Simulation summary

Formula; Space group; Method; Calculated band gap [eV]; measured
tetragonal yttrium tantalate; #115; GGA-PBE; 2.46; YTaO4 (phase not stated): optical gap = 5.0 eV (luminescence excitation spectrum)